| compound | theory | remark | result |
|---|---|---|---|
| a-Si0.9Ca0.1O1.9/Si insulator-semiconductor interface | r2SCAN with hybrid band edges | a learned potential made the glass; this method failed its lab check | electron barrier 2.688 eV; hole barrier 4.856 eV |
| Au(111) on BiOCl(001) (matlockite structure) | r2SCAN+rVV10 with HSE06 band edges | - | electron barrier 0.37 eV |
| Ta on AlN(000-1) | r2SCAN with HSE06 band edges | this method failed its lab check | electron barrier 1.98 eV; hole barrier 3.63 eV |
| MoSi2 on AlSb(110) | r2SCAN with HSE06 band edges | this method failed a lab check: a barrier's change between two contacts on one III–V crystal; this method failed a lab check: a barrier's change between two nitrides or other such compounds on Si or Ge | electron barrier 0.89 eV; hole barrier 0.68 eV |